Computed values

Formula & Space group & Case & Functional & Remark & Result \\
\hline
silicon (001) (clean, 2x1 reconstruction) & - & band of the bend of SiH bonded to Ge and two Si (2 modes per cell) at the reacting site after the step SiH3CH3(g) → SiH2CH3* + H* (at the two atoms of one dimer (bare Si and bare Ge)), 2.4 nm² cell & r2SCAN+rVV10 & not checked against measurements; the product may have lower forms & IR band intensity per simulation cell (electric field along the surface normal) 0.4 km/mol \\
α-cristobalite SiO2(101) with single silanols (one OH per surface Si) at 4.9 per nm² & - & reaction O-Sb(OEt)2* + H2O + H2O → O-Sb(OH)(OEt)* + EtOH + H2O (co-reactant's ligand exchange; following O-H* + Sb(OEt)3 → O-Sb(OEt)2* + EtOH; the grafted Sb is bonded to one O of the surface), 1.63 nm² cell & rev-vdW-DF2//r2SCAN+rVV10 & r2SCAN+rVV10 missed its lab check on barriers & Ea from the adsorbed state 0.76 eV; transition state energy with respect to the isolated reactants -0.52 eV; reverse activation energy from the adsorbed products 0.07 eV; energetic span of the reaction path, desorption included (largest rise from any state to a later one) 1.53 eV \\
4H-SiC & P63mc & B on Si's site next to Mg on Si's site, 4H polytype, charge -1, spin 1, on the quasi-cubic site of Si and the quasi-cubic site of Si, about C1 symmetry, nucleus: B with 4 C at 1.67 to 1.78 Å, part of the defect, 1.67 Å from the atom with the most spin & hybrid DFT (HSE06) & the ground state is unsure; in a test radical the isotropic part was over 25% off the all-electron value & a_iso(¹¹B) -10.7 MHz; ¹¹B anisotropic hyperfine constant b (A∥ = a + 2b) 0.90 MHz \\
cubic Zn3MgSe4 & #215 & titanium substituting for magnesium, an ordered alloy & DD-RSH-CAM & this method missed its lab check on levels & no-phonon line energy for hole trapping by the defect in charge state 0 1.75 eV; reorganisation energy λ for hole capture by a centre of charge 0 0.39 eV; average phonon energy for hole capture in charge state 0 25 meV; Huang–Rhys factor S (lower bound, hole capture, q = 0) 15.8; classical NMP hole-capture barrier (initial charge state 0) 1.18 eV; luminescence band maximum for radiative capture of a hole by the defect with charge 0 1.36 eV \\
the reaction NH3* → NH2* + H* on Ru(10-15) precovered with 8.9 NH per nm² & - & 1.35 nm² cell & r2SCAN+rVV10//rev-vdW-DF2 & not checked against measurements & reaction energy for separately adsorbed reactants and products -0.34 eV \\
Ge & Fd-3m & interstitial Co at the extrinsic stacking fault on (111), charge +1 & HSE06 on r2SCAN geometries & not checked against measurements & segregation energy E_seg for the most favourable site at or adjacent to the fault (negative for binding) -0.040 eV \\
amorphous oxide of Ga and Zn in the atomic ratio 2:1 & - & Ga atom (bonded to 4 O; 3.06 Å from the defect) at interstitial H (charge +1; as a hydroxyl; nearest metals Ga at 2.2 Å, Ga at 2.4 Å, Ga at 2.6 Å, Ga at 3.1 Å and Zn at 3.3 Å) & HSE06 on r2SCAN geometries & such values missed their lab check; a learned potential made the glass & C_Q(⁷¹Ga) -16.1 MHz \\
AlH(CH3)I + HI → AlHI2 + CH4 (gas-phase protonolysis) & - & - & r2SCAN-D4//ωB97X-D3(BJ) & - & heat of reaction ΔH at 298 K -143.5 kJ mol⁻¹ \\
Ga-on-As substitution close to the Al2O3/In0.5Ga0.5As(001) interface, In0.5Ga0.5As cation-terminated & - & 2.6 Å into the In0.5Ga0.5As from interface 1, the upper cation-terminated (001) face of In0.5Ga0.5As against Al2O3, at a site bonded to 2 Ga + 2 In, Fermi level at the VBM of In0.5Ga0.5As, against α-Ga and grey As & HISS & one site in one model; includes a wider rearrangement of the stack; not converged with the cell's size; a hybrid's energy for a metal is a doubtful reference; not checked against measurements & formation energy, charge state 0 1.12 eV \\
the aqueous cleavage of the Si-C bond of SiF3-C(SiH3)3 (a cluster model of SiC or SiCO) by F⁻ & - & 3 further explicit waters, etchant at 1 mol/L, associative path & ωB97M-V/SMD//B3LYP-D4 & this method missed its lab check & electronic energy of the pre-reaction complex with respect to the separated reactants -20.0 kJ mol⁻¹; electronic energy of formation of the first intermediate (adduct) from the isolated reactants -89.3 kJ mol⁻¹; electronic energy at the second saddle point (forming Si···O bond) with the separated reactants taken as zero -76.9 kJ mol⁻¹; relative electronic energy of the second intermediate (adduct, separated reactants set to zero) -96.1 kJ mol⁻¹; ΔE(INT3) from separated reactants, cleaved bond and new group on the center -1.6 kJ mol⁻¹; electronic energy of TS4 relative to separated reactants, 3 H transfers 5.2 kJ mol⁻¹ \\
cubic ZrC (zirconium carbide) & #225 & silicon substituting for carbon, rich limits set by the pure elements or spontaneous vacancies, ignoring other compounds & RPBE on r2SCAN geometries & not checked against measurements & defect formation energy of dissolved Si, Zr-rich chemical potentials, bulk Si reference 1.61 eV; defect formation energy of dissolved Si, C-rich chemical potentials, bulk Si reference 2.49 eV \\
hydroxylated anatase TiO2(001), with 4.7 terminal OH per nm² & - & C atom (in C3H6O; bonded to O and 2 C, and to O of the surface) of reacted acetone (turned into C3H7O2 (with OH from the slab, on Ti)), coverage 0.78 per nm² & r2SCAN on r2SCAN+rVV10 geometries & the real surface's full reconstruction is left out; other products may be lower & Bader atomic charge q(C) in the electronic ground state 0.98 e; C Bader charge (core-hole state, incl. hole charge) -0.08 e; Bader electrons gained by the adsorbate upon core-hole creation (overestimates the charge transfer) 0.68 \\
non-crystalline Ta3N5 & - & reaction Ta-N + HBr → Ta-Br + H-N of one molecule with one Ta-N bond, at one 2.06 Å bond picked for a low transition state, with the attacked Ta bonded to 6 N, and the leaving N to 3 Ta at angles of 103° and 119° to the bond & r2SCAN+rVV10 & this method missed its lab check on reaction energies; a learned potential made the glass; other bonds change too; the search is unsure in glasses with a metal; the molecule falls apart with no barrier; the attacked bond doesn't fully break & energy of the product minus that of the free molecule plus the empty glass -0.11 eV \\
wurtzite gallium nitride & #186 & silicon–magnesium complex (Si_Ga–Mg_Ga), charge 0 & DFT (r2SCAN) & - & q_Bader(Ga) for one atom 3.6 Å from the defect center 1.61 e; 2-atom average of the Ga net atomic charge (Bader) at 4.2 Å from the defect center 1.61 e \\
hexagonal Co (cobalt) & #194 & under a constant hydrostatic tension of 2 GPa, in tension along [0001], other stresses relaxed, stress and strain counted from the hydrostatic state & DFT (PBEsol) & - & true tensile stress at 1% strain 3.82 GPa; true tensile stress at 2.5% strain 9.23 GPa; true tensile stress at 5% strain 16.9 GPa; true tensile stress at 7.5% strain 23.2 GPa; true tensile stress at 10% strain 28.3 GPa \\
Cu(110) (clean surface) & - & C atom (in C3H9Si; bonded to 3 H and Si; one of 3 alike) of the adsorbed product of the step SiMe3(NMe2) → SiMe3* + NMe2*, coverage 0.93 per nm² & PBEsol ΔSCF on r2SCAN+rVV10 geometries & not checked against measurements; the product may have lower forms & core-level C 1s binding-energy shift (relative to C bonded to 3 H and Si in gaseous SiMe3(NMe2), after adding the adsorbate-free surface's work function) -1.44 eV \\
monoclinic hafnium oxide & #14 & tungsten–lanthanum complex (W_Hf–La_Hf), in its lowest form at each charge & hybrid DFT (HSE06) & not checked against measurements & trap level Et − Ev (0/+1) 3.10 eV; pressure coefficient of ε(+1/0) − EV -2 meV/GPa; ∂(E_CBM − ε(+1/0))/∂P 2 meV/GPa \\
amorphous In-Zn oxide (In:Zn = 1:5) & - & O atom (bonded to 4 Zn; 3.90 Å from the defect) at interstitial H (charge +1; as a hydroxyl; nearest metals Zn at 2.3 Å, Zn at 2.4 Å, Zn at 2.5 Å, Zn at 2.5 Å and Zn at 2.8 Å) & HSE06 on r2SCAN geometries & such values missed their lab check; a learned potential made the glass & electric quadrupole coupling constant C_Q of the O-17 nucleus -2.27 MHz \\
amorphous SiO2 with an amorphous HfO2 overlayer & - & O atom (bonded to 1 Si at 1.62 Å and 2 Hf at 2.06 to 2.34 Å; 4.0 Å from the defect's centre; 0.9 Å into the amorphous HfO2 from the interface) at an O vacancy with added H (charge +1; 1.2 Å into the amorphous HfO2 from the interface) in a stack & HSE06 ΔSCF & atoms' shifts narrowly missed their lab check; one small model of the interface & EB − ⟨EB⟩ for O 1s (average taken inside the amorphous HfO2 without the defect) 1.23 eV \\
the reaction SiHCl3* → SiHCl2* + Cl* on Si-terminated C54-TiSi2(111) precovered with 3.7 N(CH3)2 per nm² & - & 1.36 nm² cell & optB88-vdW//rev-vdW-DF2 & the same calculation in rev-vdW-DF2 missed its lab check on clean surfaces' barriers; the layer rearranges into a higher form than its reference, and a lower one may exist; the barrier may be too high, as the path starts above the reactants' lowest state; the surface itself rearranges; only an estimate, as no saddle converged & Ea,rev (from separately adsorbed products) 1.48 eV \\
hexagonal boron nitride & - & carbon–beryllium complex (C_N–Be_B), at the measured lattice, charge +1, spin 1/2, about Cs symmetry, nucleus: B with 2 N at 1.43 to 1.44 Å and 1 C at 1.53 Å, 2.94 Å from the atom with the most spin, mean of 2 alike & hybrid DFT (HSE06) & in a test radical the isotropic part was over 25% off the all-electron value & a_iso(¹¹B) 10.1 MHz; ¹¹B anisotropic hyperfine constant b (A∥ = a + 2b) -1.47 MHz \\
cubic AlMo3 & #223 & Cr3Si-type structure, in tension along [100], other stresses relaxed & DFT (r2SCAN) & past the first instability in r2SCAN & minimum eigenvalue of the acoustic tensor at 20% tensile strain 28.2 GPa \\
O vacancy near the interface of SiO2 on the ±c polar faces of 4H-SiC & - & 2.6 Å into the amorphous SiO2 from interface 2, the C face, (000-1), of 4H-SiC against SiO2, total charge 0, reaction: Si-Si + H2O → Si-OH + H-Si & HISS & one path at one site in one model; an end point may not be fully relaxed; the top is that of the reactants' approach, before the bond breaks; the bond breaks after this top; not checked against measurements & activation energy for the reverse reaction, Ea,r 3.20 eV \\
initially bare InP(110), after adsorbing 8.2 HCl per nm² & - & 1.47 nm² cell & r2SCAN+rVV10 & a rebuilt layer, which a real surface needn't reach & mean net Bader charge before modification, lifted surface P atoms bonded to 3 added H atoms -0.82 e; mean Bader charge on the modified surface, lifted P bonded to 3 added H 1.65 e \\